Calculated properties

| Crystal | Theory | Remark | Thermochemical threshold at 0 K [eV] |
|---|---|---|---|
| the gas-phase ion-pair formation e⁻ + As(NHMe)3 → As(NHMe)2⁻ + NHMe⁺ (rearranged) + e⁻ | PBE0-D3(BJ)//ωB97X-D3(BJ) | not checked against measurements | 8.01 |